Computed values

At the r2SCAN meta-GGA level, a neutral Si vacancy in orthorhombic Ba3SiCl2 (#71) (30-atom cell) shows a mean radial displacement of the defect's first coordination shell (positive outward) of 0.088 angstrom and a largest displacement of a host atom of 0.100 angstrom.
At the r2SCAN meta-GGA level, a neutral Mo-on-Nb antisite in rhombohedral Nb3Mo3PtAl (#146) (32-atom cell) shows a mean radial displacement of the defect's first coordination shell (positive outward) of -0.018 angstrom and a largest displacement of a host atom of 0.046 angstrom.
According to r2SCAN meta-GGA, a neutral Se-on-Na antisite in tetragonal NaPoSe2 (#141) (32-atom cell) has a mean radial displacement of the defect's first coordination shell (positive outward) of -0.129 angstrom and a largest displacement of a host atom of 0.277 angstrom.
According to r2SCAN meta-GGA, a neutral Ge vacancy (next to 2 Ge, 1 Ir and 5 Pt) in monoclinic IrPt3Ge4 (#6) (32-atom cell) has a mean radial displacement of the defect's first coordination shell (positive outward) of -0.028 angstrom and a largest displacement of a host atom of 0.153 angstrom.
According to r2SCAN meta-GGA, a neutral Sr vacancy in tetragonal Sr2Pd4AuGa3 (#115) (30-atom cell) has a mean radial displacement of the defect's first coordination shell (positive outward) of -0.099 angstrom and a largest displacement of a host atom of 0.768 angstrom.
At the r2SCAN meta-GGA level, a neutral Mo-on-Zr antisite in cubic Zr2MoRh (#225) (32-atom cell) shows a mean radial displacement of the defect's first coordination shell (positive outward) of -0.061 angstrom and a largest displacement of a host atom of 0.118 angstrom.
According to r2SCAN meta-GGA, a neutral As vacancy (site 2 of 4) in trigonal In5GaP2As4 (#156) (48-atom cell) has a mean radial displacement of the defect's first coordination shell (positive outward) of -0.145 angstrom and a largest displacement of a host atom of 0.292 angstrom.
According to r2SCAN meta-GGA, a neutral Mn vacancy in tetragonal WMn2Pt9 (#123) (24-atom cell) has a mean radial displacement of the defect's first coordination shell (positive outward) of -0.027 angstrom and a largest displacement of a host atom of 0.077 angstrom.
At the r2SCAN meta-GGA level, a neutral Si-on-Co antisite in ScRhCoSi2 (I-4m2) (25-atom cell) shows a mean radial displacement of the defect's first coordination shell (positive outward) of 0.160 angstrom and a largest displacement of a host atom of 0.161 angstrom.
At the r2SCAN meta-GGA level, a neutral Ga-on-Al antisite in Ga2AlAs3 (I-4m2) (30-atom cell) shows a mean radial displacement of the defect's first coordination shell (positive outward) of 0.002 angstrom and a largest displacement of a host atom of 0.003 angstrom.
According to r2SCAN meta-GGA, a neutral Mo vacancy in monoclinic NbW5Mo2 (#12) (24-atom cell) has a mean radial displacement of the defect's first coordination shell (positive outward) of -0.013 angstrom and a largest displacement of a host atom of 0.033 angstrom.
According to DFT (PBEsol), a neutral Hf vacancy in HfAgZn (I4mm) (27-atom cell) has a mean radial displacement of the defect's first coordination shell (positive outward) of -0.027 angstrom and a largest displacement of a host atom of 0.132 angstrom.